DFT results

1. freestanding HfO2 membrane with (110) faces and 8 cation layers, derived from the polar oIII polymorph (Pca2_1), c as the polar axis, 1 surface oxygen exchanged one-for-one for NH on each side per 36 Å² cell: HSE06 on r2SCAN+rVV10 geometries (remark: not checked against measurements; sensitive to the arrangement of H; the k-mesh can miss a band edge) mean ionization potential (IP) of the top and bottom surfaces 6.09 eV, χ (mean of both faces) 1.31 eV, calculated bandgap energy (counting any surface states) 4.78 eV
2. vacuum-separated Hf0.5Zr0.5O2 (-111) slab containing 5 cation layers and constructed from the monoclinic structure (space group P21/c), Hf and Zr on alternating planes, each surface covered with 4 H2O per 44 Å² cell: r2SCAN+rVV10 (remark: not checked against measurements; some molecules are loosely bound and turn easily; sensitive to the arrangement of H; the k-mesh can miss a band edge) ionisation potential referenced to the higher of the two faces' vacuum levels 5.62 eV, depth of the valence band maximum below the lower of the two surface vacuum levels 5.59 eV, electron affinity (EA) at the higher-vacuum-level face 1.24 eV, E_vac − E_CBM on the side where the vacuum level is lower 1.20 eV, calculated bandgap energy (counting any surface states) 4.38 eV
3. free-standing (210) slab of antipolar orthorhombic (Pbca) ZrO2 with 5 cation layers, indexing cell: 10.1 × 5.3 × 5.1 Å, adsorbates: none: r2SCAN+rVV10 (remark: the same calculation in HSE06 missed its lab check; the k-mesh can miss a band edge) ionisation energy from the bulk band edge (face with the higher vacuum level) 6.37 eV, ionisation potential from the bulk valence band maximum at the lower-vacuum-level face 6.26 eV